| Crystal | Symmetry | Case | Method | Electron work function [eV] |
|---|---|---|---|---|
| A15 Mo₃Si(310) | Pm3̄n, cubic | - | r2SCAN meta-GGA | 4.35 |
| DyHf4O2N4 | Cmcm | (010) surface | r2SCAN meta-GGA | 4.61 |
| CrB-type HfAl(061) | Cmcm, orthorhombic | - | r2SCAN meta-GGA | 4.42 |
| ThFe3Al2 | P6/mmm | (11-21) surface | r2SCAN meta-GGA | 3.91 |
| FeNbSe₃(100) | P2₁/m, monoclinic | - | r2SCAN+rVV10 | 5.42 |
| SrRh₄Bi₁₂(110) | Im3̄, cubic | - | r2SCAN+rVV10 | 4.28 |
| Sc₂ZrCo(041) | Cmcm, orthorhombic | NM calculation | r2SCAN meta-GGA | 3.22 |
| Cr3Si-type Mo₃Pt(111) | - | - | r2SCAN+rVV10 | 4.42 |
| TbCdSn₂(111) | P4/mmm, tetragonal | - | r2SCAN meta-GGA | 3.99 |
| YPd2Si2 | I4/mmm | (114) surface | GGA-PBEsol | 4.08 |
| Mn2Fe5Al | P4/mmm | (111) surface | r2SCAN meta-GGA | 4.26 |
| Ca₃Pd₂(101̄0) | R3̄, rhombohedral | - | GGA-PBEsol | 3.01 |
| Y₂IrGe(001) | P2₁/m, monoclinic | - | r2SCAN meta-GGA | 2.69 |
| Zr₃RuO(001) | Cmcm, orthorhombic | - | DFT-LDA | 3.51 |
| La₃BiO(111) | Pm3̄m, cubic | - | r2SCAN+rVV10 | 3.23 |
| TaCuAl2 | P4/mmm | (111) surface | r2SCAN meta-GGA | 4.64 |